First-principles data

Ru(cymene)(chd) adsorbed on Ru(10-15) precovered with 5.9 O per nm², 1.69 nm² cell, chd: 1,3-cyclohexadiene, cymene: p-cymene by rev-vdW-DF2 (remark: the layer rearranges into a higher form than its reference, and a lower one may exist; an adsorbate's ring lies on the surface, and has nearly left its metal; an adsorbed state may be short-lived; it may split as it lands; the search may have missed a lower arrangement of the layer) -> sum of net atomic Bader charges over the adsorbate -0.18 e
amorphous Si3N4 with 4.3 NH2 and 4.3 NH per nm², band of the symmetric C-H stretch of CH3 bonded to N (the higher in wavenumber of 2 such; one mode per cell) at the reacting site after the step N-H* + Hf(NMe2)4 → N-Hf(NMe2)3* + HNMe2, 1.2 nm² cell by rev-vdW-DF2 (remark: one small patch, and a learned potential made the glass; the product may have lower forms) -> ⟨d⟩ of the stretching bonds 1.107 Å
Zn_3 on bare Ge(100)-p(2×2) with tilted (buckled) dimers, unreacted with the surface by GGA-PBEsol (remark: the same calculation in r2SCAN+rVV10 missed its lab check; may include a change of the surface itself) -> energy difference between heaped or upright and flat-lying structures (former minus latter) 0.72 eV
o-HfO2 in Pca2_1, carbon–carbon complex (C_{O}–C_{O}), charge 0, at a 4-fold site of O, C1 symmetry, atom: one of the defect's two C, with 1 C and 4 Hf as neighbours by r2SCAN meta-GGA -> ωE (stiffest axis, all other atoms clamped) 1024 1/cm, middle principal Einstein frequency of the atom with the rest of the lattice held fixed 742 1/cm, single-atom vibrational frequency in the softest direction with all other atoms frozen 430 1/cm
α-cristobalite SiO2(101) with 4.9 single silanols per nm², O atom (in C3H9O4Si; bonded to O and C) of the adsorbed product of the step O-SiHMe(OEt)* + O3 → O-SiH(OEt)(OOOMe)* (earlier: SiHMe(OEt)2 binds at O-H and loses OEt as EtOH), coverage 0.61 per nm² by r2SCAN ΔSCF on r2SCAN+rVV10 geometries (remark: not checked against measurements; the product may have lower forms) -> initial-state component of the O 1s binding-energy shift with respect to O bonded to one other O in the free O3 molecule -0.75 eV
H2 adsorbate on the Ir(211) slab with a pre-existing adlayer of 2.2 Cp rings/nm², 1.82 nm² cell by rev-vdW-DF2 (remark: it may split as it lands) -> sum of net atomic Bader charges over the adsorbate -0.02 e, adsorption-induced work function change 0.00 eV, highest harmonic vibrational frequency of the adsorbate 4193 1/cm
Rh(100) with adsorbed BCl3 by rev-vdW-DF2 -> d_min(Cl–Rh), adsorbate Cl to surface Rh 2.46 Å, d_min(B–Rh), adsorbate B to surface Rh 2.21 Å, maximum Cl–B bond distance in the adsorbate 1.92 Å
beta-Ga2O3 in C2/m, fluorine–lithium complex (F_{O}–Li_{Ga}), charge 0, spin 1/2, on the Ga site with 4 O at a mean 1.84 Å and the O site with 3 Ga at a mean 1.91 Å, about C1 symmetry, nucleus: Ga with 4 O at 1.82 to 1.86 Å, 3.31 Å from the atom with the most spin by r2SCAN on HSE06 geometries (remark: the isotropic part lacks core polarization; in a test radical the isotropic part was over 25% off the all-electron value) -> A_iso(⁶⁹Ga) -21.1 MHz, ⁶⁹Ga anisotropic hyperfine parameter b (A∥ = a + 2b) 0.61 MHz
amorphous In-Ga-Zn oxide (In:Ga:Zn = 2:3:1), O atom (bonded to 3 In and 1 Zn; 3.06 Å from the defect) at an O vacancy holding one H (charge -1; as H on metal; the missing O was bonded to 1 In and 2 Ga; nearest metals In at 1.8 Å, Ga at 1.8 Å, Ga at 2.4 Å, Zn at 2.8 Å and In at 2.9 Å) by r2SCAN meta-GGA (remark: not checked against measurements; a learned potential made the glass; metals trap two of the electrons, and in HSE06 such forms are almost never as stable as charge +1; without the cell's charged background, about 0.2 eV higher per unit of positive charge; with the core hole its sign may differ) -> initial-state O 1s core-level binding energy shift relative to the O average in the defect-free film -0.56 eV, initial-state chemical shift of the O 1s XPS binding energy from the same atom's defect-free value -0.10 eV
TiAl in P4/mmm, He trapped at a vacancy of Al, He next to 5 Ti and 7 Al, one Ti atom moved from its own site to a site of Al by r2SCAN+rVV10 on rescaled r2SCAN geometries (remark: not checked against measurements; run without spin, though r2SCAN would give the crystal moments) -> binding energy of interstitial helium to the vacancy excluding ZPE (positive for attraction) 2.17 eV, trapping energy of interstitial helium at the vacancy (positive if trapping is favourable, including r2SCAN zero-point energy) 2.22 eV
zinc-blende InP in F-43m, Cd on In's site next to Cd on In's site, charge -1, spin 1/2, about C2v symmetry, nucleus: Cd with 4 P at 2.54 to 2.60 Å, part of the defect, 2.6 Å from the atom with the most spin, mean of 2 alike by PBEsol on HSE06 geometries (remark: probably depends on the cell's size) -> Voronoi spin population of the atom 0.023 electrons
(2×1)-reconstructed Si(100) surface with each dimer atom capped by one Cl, Zn atom (in CH3Zn; bonded to C, and to Cl of the surface) of reacted ZnMe2 (split into CH3ClZn (with Cl from the slab, with no bond to the surface) and CH3 (on Si)), coverage 0.85 per nm² by r2SCAN on r2SCAN+rVV10 geometries (remark: other products may be lower) -> ground-state QTAIM charge of Zn 0.89 e, q_Bader(Zn) with the core hole (hole charge included) 1.46 e, ΔN_Bader of the adsorbate (core-hole state minus ground state, overestimates charge transfer) 0.28
the product complex of the gas-phase oxygen transfer MoBr4 + N2O → MoOBr4 + N2, triplet by ωB97X-D3(BJ) -> relative entropy at 298 K and 1 bar (vs. separated reactants) -113.5 J/(mol K), net charge of the first reactant fragment from Hirshfeld population analysis 0.21 e, Nα − Nβ on the first reactant fragment 2.04
amorphous ternary oxide containing indium and gallium in a mole ratio of 2 to 1, In atom (bonded to 5 O; 3.58 Å from the defect) at an O vacancy holding two H (charge +2; as one H on metal and a hydroxyl; the missing O was bonded to 4 In; nearest metals In at 2.1 Å, In at 2.2 Å, In at 2.5 Å, In at 2.6 Å and Ga at 3.6 Å) by LAK on r2SCAN geometries (remark: such values missed their lab check, which had only other elements; a learned potential made the glass) -> quadrupole coupling constant C_Q of ¹¹⁵In 181 MHz
rutile GeO2, diffusion of interstitial sulfur, path: the lowest for long-range travel along one line, charge +2 by r2SCAN meta-GGA (remark: not checked against measurements) -> Em 2.38 eV
elementary step *H2O2 → 2 *OH on Mo(110) in the presence of 4.5 preadsorbed N(CH3)2 species per nm², 1.12 nm² cell by r2SCAN+rVV10//rev-vdW-DF2 (remark: not checked against measurements) -> ΔE of reaction with adsorbates at infinite separation -5.66 eV
inward F diffusion at the RuSi(110) surface (CsCl structure, Ru/Si termination), 1.4 F atoms/nm², from its most stable site on the surface to that up to 2.15 Å deep by rev-vdW-DF2 (remark: not checked against measurements; the shallow and deep sites lie at nearly one depth; rough, as the saddle is mainly a motion of other atoms; the saddle leads to a state with a displaced host atom) -> ZPE correction to the activation energy 0 eV, kinetic prefactor (300 °C) 1.4e+12 s⁻¹
low-density amorphous structure of InGaZnO4 at 5.24 grams per cubic centimetre, H atom (neighbours Zn at 1.64 Å (which has 2 O), Zn at 1.71 Å (3 O); nearest O at 2.79 and 3.03 Å) at an O vacancy holding one H (charge 0; as H on metal; the missing O was bonded to 2 Ga and 1 Zn; nearest metals Zn at 1.6 Å, Ga at 1.9 Å, Ga at 2.7 Å, Zn at 2.8 Å and Zn at 3.6 Å) by r2SCAN meta-GGA (remark: a learned potential made the glass; this form is never the stable one in HSE06) -> s-projected atomic spin population (PAW sphere) 0.020 electrons
Pt in place of one Si atom in the top plane of the Mo/Si-terminated tetragonal MoSi2(110) surface by r2SCAN+rVV10 on rescaled rev-vdW-DF2 geometries (remark: the same calculation in rev-vdW-DF2 missed its lab check on pure metals) -> E_f(Pt_Si) with respect to solid Pt and Si -0.51 eV, E_seg (vs. equivalent site 4.5 Å deep, negative when this site is preferred) -3.03 eV
acetylacetone (enol) adsorbed on bare diamond(100), with symmetric dimers (2×1), coverage 0.99 per nm², reacted: split into C5H7O2 (on C) and H (on C), 1 O-H bond opened and 1 C-O bond formed by HSE06-D3//r2SCAN+rVV10 (remark: the same calculation in r2SCAN+rVV10 missed its lab check; other products may be lower) -> reactive adsorption energy from the gas (negative if exothermic) -6.38 eV
outward migration of fluorine at the Ni/Si-terminated (111) surface of NiSi, axes b < a < c, the most weakly bound atom of an adsorbed layer of 5.2 F atoms/nm² (4 per cell), with the others left on the surface, from its most stable site up to 2.15 Å deep to that on the surface by BEEF-vdW on rescaled rev-vdW-DF2 geometries (remark: not checked against measurements; metastable, as a structure with another adatom moved lies lower; a whole plane shifted sideways, so it may depend on the slab's size; the saddle leads to a state with another adatom moved) -> overall barrier height excluding zero-point energy 0.22 eV
SiO2 on Si(001) under 1.5% biaxial compression, Si atom (bonded to 3 O at 1.61 to 1.64 Å and 1 Si at 2.39 Å; 1.2 Å from the defect's centre; 3.3 Å into the amorphous SiO2 from the interface) at an O vacancy (charge 0; 2.7 Å into the amorphous SiO2 from the interface) in a stack by HSE06 ΔSCF (remark: atoms' shifts narrowly missed their lab check; one small model of the interface; the frozen core made Si's shifts 12% too large in test molecules; includes this model's interface dipole) -> Si 2p binding energy minus its mean over interior atoms of the silicon without the defect 3.14 eV
polar orthorhombic (Pca21) HfO2 with Gd on 12.5% of the cation sites and F on 6.25% of the anion sites, stress-free, one quasi-random Hf28Gd4O60F4 cell by r2SCAN meta-GGA (remark: not checked against measurements) -> mean electronic dielectric constant 4.52
bare rutile SnO2(110), ordered monolayer of the amine C4H11N (R-NH2 → RNH2*, R = butyl), 4.66 molecules per nm², 2 per cell by r2SCAN+rVV10 on rev-vdW-DF2 geometries (remark: this kind of calculation missed its lab check; sensitive to the slab's thickness; such changes were mostly too negative; not every molecule is bonded to the surface) -> WF shift vs. uncoated substrate (flat-band vacuum-level step) -2.21 eV